formula	case	functional	remark	result
a-In-Ga-O (cation ratio In:Ga = 3:1)	In atom (bonded to 5 O at 2.01 to 2.23 Å), pristine structure from quench run 4	HSE06 on r²SCAN geometries	such values missed their lab check, which had only other elements; a learned potential made the glass	quadrupole coupling constant C_Q of ¹¹⁵In -300 MHz
gaseous Ta(OEt)2⁺	singlet, cation of: diethoxotantalum	ωB97M-V//ωB97X-D3(BJ)	a ground state's spin is unsure; spin-contaminated	ΔE_elec(triplet − singlet) 0.10 eV
amorphous In-Ga-Zn-O (In:Ga:Zn = 2:2:1)	O atom (bonded to 1 In, 2 Ga and 1 Zn at 1.90 to 2.13 Å), pristine structure from quench run 8	LAK on r²SCAN geometries	such values missed their lab check; a learned potential made the glass	nuclear quadrupole coupling constant C_Q of ¹⁷O 2.09 MHz
low-density non-crystalline InGaZnO₄ (mass density 4.75 g/cm³)	In atom (with a share of the trapped electrons; neighbours O at 2.11, 2.12 and 2.21 Å; nearest metal Zn at 2.64 Å; 1.87 Å from the defect) at an O vacancy (charge 0; the missing O was bonded to 2 In and 1 Zn; nearest metals Zn at 1.6 Å, In at 1.9 Å, In at 2.5 Å, Ga at 3.0 Å and Ga at 3.5 Å)	HSE06 on r²SCAN geometries	such values missed their lab check, which had only other elements; a learned potential made the glass	quadrupole coupling constant C_Q of ¹¹⁵In -271 MHz; asymmetry parameter η of the electric field gradient tensor 0.23
clean Si(001)-2×1 with one Sb atom just underneath the site	reaction PH3(g) → PH2* + H* (dissociative adsorption) at the two atoms of one dimer (bare Si and bare Si), 2.36 nm² slab cell	HSE06-D3(BJ)//r²SCAN+rVV10	r2SCAN+rVV10 missed its lab check on barriers; its electronic state is in doubt	barrier height referenced to the adsorbed state 0.88 eV; energy of the transition state above the separated reactants -0.61 eV; reverse barrier height Eb,rev 1.68 eV
gaseous Sb2⁺	doublet, cation of: diantimony	ωB97X-D3(BJ)	-	d(Sb–Sb) 2.502 angstrom
beta-Si₃N₄	point defect Mg_Si, spin state with total moment 1 μB for defect charge -1 and 0 μB for defect charge -2	r²SCAN + one-dimensional multiphonon theory with HSE06 coupling	from an extrapolated curve; near or past the s-wave limit, so it only shows fast capture; such values missed their lab check badly, and real capture can be far faster	direct multiphonon hole capture cross-section at room temperature, charge state -2 1.6e-13 cm²
a free-standing (101) film of 6 cation layers cut from tetragonal (P42/nmc) HfO2	indexed on a 3.6 × 3.6 × 5.2 Å cell, bare, doped with 2 Dy for Hf and 1 O vacancy per 45 Å² cell, dopants in the outermost cation layer	LDA on r²SCAN+rVV10 geometries	the same calculation in r2SCAN+rVV10 missed its lab check; the doped film is only metastable; the doped film is only metastable with the dopants in the middle	segregation energy from the film's middle (negative if favorable) -0.592 eV per Dy
CH₃CHCH₂* -> CH₂CHCH₂* + H* on RhSi(011) with the MnP structure, Si-terminated, in the b < a < c setting	-	RPBE//rev-vdW-DF2	-	forward activation barrier from the adsorbed reactant 0.74 eV; transition-state level on the energy profile, with the gas-phase reactant as zero 0.49 eV
quartz-type GeO₂	point defect B_Ge, charge +1, spin 1, about C1 symmetry, nucleus: O with 1 B at 1.56 Å and 1 Ge at 1.90 Å, with the most spin	HSE06	a lower, rearranged state exists	¹⁷O HFC principal value Aii (lowest in magnitude) 36.4 MHz; ¹⁷O principal hyperfine coupling constant (middle by magnitude) 38.2 MHz; largest-magnitude principal value of the ¹⁷O hyperfine tensor -156 MHz; core-polarization contribution to the ¹⁷O isotropic hyperfine coupling constant 56.2 MHz
wurtzite AlN	point defect Ru_Al	r2SCAN	-	nearest-neighbour Ru–N distance, charge state +3 1.87 angstrom; Ru off-site displacement, q = +3 0.07 angstrom; nearest-neighbour Ru–N distance, charge state +2 1.88 angstrom; Ru off-site displacement, q = +2 0.13 angstrom; nearest-neighbour Ru–N distance, charge state +1 1.96 angstrom; Ru off-site displacement, q = +1 0.16 angstrom
amorphous In-Ga-Zn-O (In:Ga:Zn = 1:1:4)	O atom (bonded to 3 In and 1 Zn; 2.76 Å from the defect) at an O vacancy holding one H (charge +1; as H on metal; the missing O was bonded to 1 In and 3 Zn; nearest metals Zn at 1.7 Å, Zn at 1.9 Å, In at 2.2 Å, Zn at 2.5 Å and Ga at 3.6 Å)	LAK on r²SCAN geometries	such values missed their lab check; a learned potential made the glass	nuclear quadrupole coupling constant C_Q of ¹⁷O -2.60 MHz